Calculated properties

According to scalar-relativistic MP2, a free pair of neutral boron and platinum atoms (ΔE = E_pair − ΣE_atom, lowest electronic state identified) (remark: not checked against measurements) has an interaction potential at an internuclear distance of 0.2 Å of 6189.1 eV, an interaction potential at an internuclear distance of 0.25 Å of 3799.8 eV, an interaction potential at an internuclear distance of 0.3 Å of 2492.8 eV, an interaction potential at an internuclear distance of 0.35 Å of 1689.9 eV, an interaction potential at an internuclear distance of 0.4 Å of 1174.2 eV and an interaction potential at an internuclear distance of 0.45 Å of 837.5 eV. At the r2SCAN ΔSCF on r2SCAN+rVV10 geometries level, a surface Al atom (bonded to 6 Ru and 4 Al, and to Cl of the adsorbate; level with the adsorbate-free surface's top heavy atom) beside adsorbed atomic Cl on clean (110) surface of RuAl (coverage 1.00 × 10¹⁴ cm⁻²) (remark: its lab check passed, but had no case like this) shows an Al 2p3/2 core-level shift with respect to the substrate line of 0.67 eV, an initial-state Al 2p3/2 chemical shift referenced to the substrate signal of 0.81 eV and an Al 2p3/2 XPS shift due to final-state effects, measured from the substrate's own peak of -0.14 eV. At the RPBE//rev-vdW-DF2 level, the reaction I2* → 2 I* on Al-terminated θ-CuAl2(001) (remark: the path may rise further; only an estimate, as no saddle converged; a reactant or product has no intact minimum) shows an energy of the activated complex relative to the reactant in the gas phase of -1.27 eV. According to B2GP-PLYP-D3(BJ)//ωB97X-D3(BJ), VH → V + H (gas phase) (remark: not checked against measurements; a ground state's spin is unsure) has a BDE at 0 K of 2.28 eV. According to ωB97X-D3(BJ), gaseous CF2I2⁻ (doublet, anion of: difluorodiiodomethane) has a least positive Hirshfeld spin population of any iodine atom of 0.36 and a highest I Hirshfeld spin population of 0.37. At the r2SCAN level, As on N's site in beta-Si3N4 (space group P63/m) (on the N site with 3 Si neighbours at a mean 1.73 Å, net spin 1 μB at charge +1 and 0 μB at charge 0, in a metastable form at charge 0) (remark: one charge is never the lowest (negative U); this method missed its lab check) shows a (+1/0) charge transition level above the VBM of 1.78 eV and a (+1/0) charge transition level below the CBM of 3.21 eV. At the PBE0-D3(BJ)//ωB97X-D3(BJ) level, gaseous NiF(dmamp)⁺ (doublet, cation of: (1-dimethylamino-2-methyl-2-propoxo)fluoronickel) shows an electronic energy of the quartet relative to the doublet of 0.45 eV. At the r2SCAN+rVV10 with spin–orbit coupling level, Y-for-N substitution in a suspended h-BN monolayer (remark: the same atoms are lower as another defect; its spin or shape changed in this method; such values missed their lab check) shows a (+1/0) charge transition level above the VBM of 1.67 eV and a position of the +1/0 defect transition level relative to E_vac of -4.37 eV.